We ran r2SCAN meta-GGA on Tl2HfW3O12 (space group R-3m) and found that its mean Bader basin volume (Tl) is 33.8 Å³, its mean Bader basin volume (Hf) is 9.9 Å³, its mean Bader basin volume (W) is 8.5 Å³ and its mean Bader basin volume (O) is 14.6 Å³.

We ran r2SCAN meta-GGA on Pd3Se2 (space group Cmcm) and found that its mean Bader basin volume (Pd) is 16.2 Å³ and its mean Bader basin volume (Se) is 18.8 Å³.

We ran r2SCAN meta-GGA on Sr2Pt3Ga4Al (space group P-4m2) and found that its mean Bader basin volume (Sr) is 17.9 Å³, its mean Bader basin volume (Pt) is 27.1 Å³, its mean Bader basin volume (Ga) is 17.4 Å³ and its mean Bader basin volume (Al) is 12.5 Å³.

We ran r2SCAN meta-GGA on In$_{12}$Ag$_7$Sr$_2$ (space group P$\bar{6}$) and found that its mean Bader basin volume (Sr) is 21.1 Å³, its mean Bader basin volume (Ag) is 23.9 Å³ and its mean Bader basin volume (In) is 24.2 Å³.